Simulation summary

neutral K atom interacting with a second neutral K atom in vacuum, state: lowest found, energy reference: free atoms by scalar-relativistic r2SCAN (remark: not checked against measurements) => energy relative to the separated atoms at R = 3 Å 0.078 eV, energy relative to the separated atoms at R = 3.25 Å -0.139 eV
an isolated pair of neutral Co and Cd atoms, lowest electronic state found, relative to the separate atoms by scalar-relativistic MP2 (remark: not checked against measurements) => energy relative to the separated atoms at R = 1.6 Å 11.15 eV, energy relative to the separated atoms at R = 1.8 Å 4.340 eV, energy relative to the separated atoms at R = 2 Å 1.424 eV, energy relative to the separated atoms at R = 2.2 Å 0.242 eV, energy relative to the separated atoms at R = 2.4 Å -0.163 eV
pair of neutral Cl and Cs atoms in vacuum, state: lowest found, energy reference: free atoms by scalar-relativistic LDA (remark: not checked against measurements) => energy relative to the separated atoms at R = 2 Å 0.577 eV, energy relative to the separated atoms at R = 2.2 Å -2.493 eV, energy relative to the separated atoms at R = 2.4 Å -4.029 eV
pair of neutral Be and Fe atoms in vacuum, state: lowest found, energy reference: free atoms by scalar-relativistic MP2 (remark: not checked against measurements) => energy relative to the separated atoms at R = 1.6 Å 0.187 eV, energy relative to the separated atoms at R = 1.8 Å 0.034 eV, energy relative to the separated atoms at R = 2 Å -0.439 eV
pair of neutral S and Rb atoms in vacuum, state: lowest found, energy reference: free atoms by scalar-relativistic PBE0 (remark: not checked against measurements) => energy relative to the separated atoms at R = 1.8 Å 4.051 eV, energy relative to the separated atoms at R = 2 Å 0.621 eV, energy relative to the separated atoms at R = 2.2 Å -1.181 eV, energy relative to the separated atoms at R = 2.4 Å -2.060 eV
pair of neutral Cr and Nb atoms in vacuum, state: lowest found, energy reference: free atoms by scalar-relativistic r2SCAN (remark: not checked against measurements) => energy relative to the separated atoms at R = 0.25 Å 10108.4 eV, energy relative to the separated atoms at R = 0.3 Å 6711.2 eV, energy relative to the separated atoms at R = 0.35 Å 4465.7 eV, energy relative to the separated atoms at R = 0.4 Å 3098.4 eV, energy relative to the separated atoms at R = 0.45 Å 2225.3 eV, energy relative to the separated atoms at R = 0.5 Å 1631.2 eV
pair of neutral Cd and Lu atoms in vacuum, state: lowest found, energy reference: free atoms by scalar-relativistic LDA (remark: not checked against measurements) => energy relative to the separated atoms at R = 0.4 Å 7641.9 eV, energy relative to the separated atoms at R = 0.45 Å 5279.9 eV, energy relative to the separated atoms at R = 0.5 Å 3711.5 eV, energy relative to the separated atoms at R = 0.6 Å 1984.3 eV, energy relative to the separated atoms at R = 0.7 Å 1129.9 eV, energy relative to the separated atoms at R = 0.8 Å 658.5 eV
an isolated pair of neutral C and Nb atoms, lowest electronic state found, relative to the separate atoms by scalar-relativistic MP2 (remark: not checked against measurements) => energy relative to the separated atoms at R = 0.4 Å 992.8 eV, energy relative to the separated atoms at R = 0.45 Å 718.0 eV, energy relative to the separated atoms at R = 0.5 Å 532.7 eV, energy relative to the separated atoms at R = 0.6 Å 308.4 eV, energy relative to the separated atoms at R = 0.7 Å 181.3 eV, energy relative to the separated atoms at R = 0.8 Å 105.3 eV
an isolated pair of neutral Zn and Ge atoms, lowest electronic state found, relative to the separate atoms by scalar-relativistic PBE0 (remark: not checked against measurements) => energy relative to the separated atoms at R = 0.25 Å 9816.5 eV, energy relative to the separated atoms at R = 0.3 Å 6460.7 eV, energy relative to the separated atoms at R = 0.35 Å 4296.8 eV, energy relative to the separated atoms at R = 0.4 Å 2916.6 eV, energy relative to the separated atoms at R = 0.45 Å 2059.8 eV, energy relative to the separated atoms at R = 0.5 Å 1505.2 eV
pair of neutral Mo and Sn atoms in vacuum, state: lowest found, energy reference: free atoms by scalar-relativistic CCSD(T) (remark: not checked against measurements) => energy relative to the separated atoms at R = 0.4 Å 5704.5 eV, energy relative to the separated atoms at R = 0.45 Å 4080.9 eV, energy relative to the separated atoms at R = 0.5 Å 3025.9 eV, energy relative to the separated atoms at R = 0.6 Å 1741.2 eV, energy relative to the separated atoms at R = 0.7 Å 1014.2 eV, energy relative to the separated atoms at R = 0.8 Å 597.6 eV
an isolated pair of neutral Al and Cs atoms, lowest electronic state found, relative to the separate atoms by scalar-relativistic Hartree-Fock (remark: not checked against measurements) => energy relative to the separated atoms at R = 1.2 Å 74.04 eV, energy relative to the separated atoms at R = 1.3 Å 53.94 eV, energy relative to the separated atoms at R = 1.4 Å 39.16 eV, energy relative to the separated atoms at R = 1.5 Å 28.36 eV, energy relative to the separated atoms at R = 1.6 Å 20.56 eV, energy relative to the separated atoms at R = 1.8 Å 10.98 eV
an isolated pair of neutral He and Nb atoms, lowest electronic state found, relative to the separate atoms by scalar-relativistic ωB97M-V (remark: not checked against measurements) => energy relative to the separated atoms at R = 0.3 Å 744.9 eV, energy relative to the separated atoms at R = 0.35 Å 534.8 eV, energy relative to the separated atoms at R = 0.4 Å 389.4 eV, energy relative to the separated atoms at R = 0.45 Å 286.2 eV, energy relative to the separated atoms at R = 0.5 Å 212.6 eV, energy relative to the separated atoms at R = 0.6 Å 122.1 eV
pair of neutral Na and Si atoms in vacuum, state: lowest found, energy reference: free atoms by scalar-relativistic ωB97M-V (remark: not checked against measurements) => energy relative to the separated atoms at R = 1.4 Å 9.669 eV, energy relative to the separated atoms at R = 1.5 Å 7.155 eV, energy relative to the separated atoms at R = 1.6 Å 5.105 eV, energy relative to the separated atoms at R = 1.8 Å 2.150 eV, energy relative to the separated atoms at R = 2 Å 0.360 eV, energy relative to the separated atoms at R = 2.2 Å -0.624 eV
pair of neutral Ca and Te atoms in vacuum, state: lowest found, energy reference: free atoms by scalar-relativistic CCSD(T) (remark: not checked against measurements) => energy relative to the separated atoms at R = 0.25 Å 10685.3 eV, energy relative to the separated atoms at R = 0.3 Å 6979.8 eV, energy relative to the separated atoms at R = 0.35 Å 4709.2 eV, energy relative to the separated atoms at R = 0.4 Å 3311.1 eV, energy relative to the separated atoms at R = 0.45 Å 2411.7 eV, energy relative to the separated atoms at R = 0.5 Å 1810.0 eV
pair of neutral He and B atoms in vacuum, state: lowest found, energy reference: free atoms by scalar-relativistic LDA (remark: not checked against measurements) => energy relative to the separated atoms at R = 0.05 Å 2224.6 eV, energy relative to the separated atoms at R = 0.07 Å 1446.4 eV, energy relative to the separated atoms at R = 0.1 Å 892.2 eV, energy relative to the separated atoms at R = 0.125 Å 649.8 eV, energy relative to the separated atoms at R = 0.15 Å 496.3 eV, energy relative to the separated atoms at R = 0.2 Å 316.4 eV
pair of neutral Cd and I atoms in vacuum, state: lowest found, energy reference: free atoms by scalar-relativistic r2SCAN (remark: not checked against measurements) => energy relative to the separated atoms at R = 1.4 Å 51.38 eV, energy relative to the separated atoms at R = 1.5 Å 33.94 eV, energy relative to the separated atoms at R = 1.6 Å 22.34 eV, energy relative to the separated atoms at R = 1.8 Å 9.135 eV, energy relative to the separated atoms at R = 2 Å 2.951 eV, energy relative to the separated atoms at R = 2.2 Å 0.115 eV
an isolated pair of neutral Be and Pd atoms, lowest electronic state found, relative to the separate atoms by scalar-relativistic ωB97M-V (remark: not checked against measurements) => energy relative to the separated atoms at R = 0.4 Å 742.0 eV, energy relative to the separated atoms at R = 0.45 Å 534.6 eV, energy relative to the separated atoms at R = 0.5 Å 395.3 eV, energy relative to the separated atoms at R = 0.6 Å 229.2 eV, energy relative to the separated atoms at R = 0.7 Å 137.8 eV, energy relative to the separated atoms at R = 0.8 Å 83.23 eV
pair of neutral F and Nb atoms in vacuum, state: lowest found, energy reference: free atoms by scalar-relativistic MP2 (remark: not checked against measurements) => energy relative to the separated atoms at R = 0.7 Å 235.9 eV, energy relative to the separated atoms at R = 0.8 Å 133.1 eV, energy relative to the separated atoms at R = 0.9 Å 76.65 eV, energy relative to the separated atoms at R = 1 Å 44.53 eV, energy relative to the separated atoms at R = 1.1 Å 24.93 eV, energy relative to the separated atoms at R = 1.2 Å 12.58 eV
pair of neutral Sn and Pb atoms in vacuum, state: lowest found, energy reference: free atoms by scalar-relativistic LDA (remark: not checked against measurements; lacks spin-orbit coupling, which matters here) => energy relative to the separated atoms at R = 1.2 Å 141.7 eV, energy relative to the separated atoms at R = 1.3 Å 90.51 eV, energy relative to the separated atoms at R = 1.4 Å 57.90 eV, energy relative to the separated atoms at R = 1.5 Å 36.87 eV, energy relative to the separated atoms at R = 1.6 Å 23.15 eV, energy relative to the separated atoms at R = 1.8 Å 8.153 eV
pair of neutral Ti and Cu atoms in vacuum, state: lowest found, energy reference: free atoms by scalar-relativistic MP2 (remark: not checked against measurements) => energy relative to the separated atoms at R = 0.2 Å 11660.8 eV, energy relative to the separated atoms at R = 0.25 Å 7083.4 eV, energy relative to the separated atoms at R = 0.3 Å 4554.0 eV, energy relative to the separated atoms at R = 0.35 Å 3092.0 eV, energy relative to the separated atoms at R = 0.4 Å 2198.8 eV, energy relative to the separated atoms at R = 0.45 Å 1588.3 eV
an isolated pair of neutral Ga and Br atoms, lowest electronic state found, relative to the separate atoms by scalar-relativistic CCSD(T) (remark: not checked against measurements) => energy relative to the separated atoms at R = 0.35 Å 4751.8 eV, energy relative to the separated atoms at R = 0.4 Å 3305.6 eV, energy relative to the separated atoms at R = 0.45 Å 2376.7 eV, energy relative to the separated atoms at R = 0.5 Å 1729.5 eV, energy relative to the separated atoms at R = 0.6 Å 977.4 eV, energy relative to the separated atoms at R = 0.7 Å 556.9 eV
pair of neutral Fe and Sb atoms in vacuum, state: lowest found, energy reference: free atoms by scalar-relativistic CCSD(T) (remark: not checked against measurements) => energy relative to the separated atoms at R = 0.7 Å 635.7 eV, energy relative to the separated atoms at R = 0.8 Å 393.5 eV, energy relative to the separated atoms at R = 1 Å 163.7 eV, energy relative to the separated atoms at R = 1.1 Å 105.0 eV, energy relative to the separated atoms at R = 1.3 Å 43.89 eV, energy relative to the separated atoms at R = 1.5 Å 18.36 eV
pair of neutral N and Hf atoms in vacuum, state: lowest found, energy reference: free atoms by scalar-relativistic MP2 (remark: not checked against measurements; lacks spin-orbit coupling, which matters here) => energy relative to the separated atoms at R = 0.9 Å 72.11 eV, energy relative to the separated atoms at R = 1 Å 39.16 eV, energy relative to the separated atoms at R = 1.1 Å 20.10 eV, energy relative to the separated atoms at R = 1.2 Å 8.704 eV, energy relative to the separated atoms at R = 1.3 Å 1.731 eV, energy relative to the separated atoms at R = 1.4 Å -2.509 eV
pair of neutral Na and Mn atoms in vacuum, state: lowest found, energy reference: free atoms by scalar-relativistic LDA (remark: not checked against measurements) => energy relative to the separated atoms at R = 0.45 Å 771.1 eV, energy relative to the separated atoms at R = 0.5 Å 556.9 eV, energy relative to the separated atoms at R = 0.6 Å 313.7 eV, energy relative to the separated atoms at R = 0.7 Å 193.2 eV, energy relative to the separated atoms at R = 0.8 Å 125.3 eV, energy relative to the separated atoms at R = 0.9 Å 81.42 eV